B in a void of the film (site 2, with 1 Ti and 2 Si as neighbours) at a contact of amorphous Ti0.50Si0.50 on Si, sample 4 by HSE06 (our DFT code, unrelaxed) → segregation energy from the bulk 0.608 eV, shift of the electron barrier 0.148 eV
Si₀.₅Ge₀.₅ contacted by amorphous Ti₀.₅₀(Si,Ge)0.50 (wide sample 3) with the Si atom at site 3 of plane 3 (first neighbours: 1 Ge, 3 Si) replaced by Se by r²SCAN (VASP, relaxed) → segregation energy from the bulk -1.24 eV, shift of the electron barrier -0.264 eV, volume added by the dopant 5.36 Å³
chemisorbed oxygen on Rh(111) dosed at 300 K with 100 L of O₂ by kinetic Monte Carlo on BEEF-vdW (VASP) → oxygen coverage 0.47 ML
Ga substituting for Si in plane 2 (site 1, 4 Si neighbors) at the a-Ti₀.₅₀Si₀.₅₀/Si interface, sample 23 by r²SCAN (VASP, relaxed, force limit: 0.01) → segregation energy from the bulk -0.455 eV, shift of the electron barrier 0.218 eV, volume added by the dopant -0.185 Å³
oxygen on Pt(111) at -1% strain by BEEF-vdW (Quantum ESPRESSO, free layers: 2, k points: 12, layers: 4) → O adsorption energy at 1/4 ML -0.891 eV, O adsorption energy from 1/4 to 1/2 ML -0.336 eV, change in work function at 1/4 ML 0.16 eV, upright O vibration at 1/4 ML 448 cm⁻¹
atomic oxygen on a +2% strained Au(111) surface by HSE06 (our DFT code) → O adsorption energy at 1/4 ML 0.272 eV, change in work function at 1/4 ML 0.70 eV
O2 on a monolayer of Ag on Pt(111), bare by PET-MAD (a learned potential) → O2 dissociation barrier 0.00 eV, O2 dissociative adsorption energy -1.96 eV
a (11-24) grain boundary in Ru, second form by LDA (SIESTA, unrelaxed, minimal basis) → specific resistance 0.5224 fΩ m²